formula	system	method	remark	A_iso(14N) of the atom with the highest spin population, q = +3 [MHz]
N substituting for O near the a-SiO2/a-InGaZnO4 interface	interface 1, depth 1.3 Å into a-InGaZnO4, CN(Ga) = 1, CN(In) = 2	DFT-HSE06	one site in one model; this method missed its lab check	31.5